Simulation summary

With r2SCAN+rVV10, we obtain for monoclinic ThPo2Cl2 (C2/m) a magnitude of e²qQ/h at the Cl site of 9.19 MHz and a maximum chlorine nuclear quadrupole resonance (NQR) frequency of 4.96 MHz.
With DFT-r2SCAN, we obtain for tetragonal NiCoMn2 (P4/mmm) an ω_p of 3.98 eV, an RMS Fermi velocity of 3.82 ×10⁵ m/s, a figure of merit ρ_0λ of 15.0 ×10⁻¹⁶ Ω m², a minimum unscreened plasma frequency of 3.83 eV, a maximum plasma frequency of 4.05 eV and an electrical resistivity times electron mean free path (ρ·λ) for transport along the best axis of 14.1 ×10⁻¹⁶ Ω m².